We ran MACE-MPA-0 (machine-learned potential) on Rb3KSn2I12 (space group P1) and found that its E_f is -1.04 eV/atom.